DFT results

crystal	symmetry	theory	result
BeP2O6	P21/c	r2SCAN+rVV10	density 2.00 g/cm³; cohesive energy 5.62 eV/atom
tetragonal CuPH2	P4222	r2SCAN+rVV10	density 3.13 g/cm³; energy above competing phases 120 meV/atom; cohesive energy 3.04 eV/atom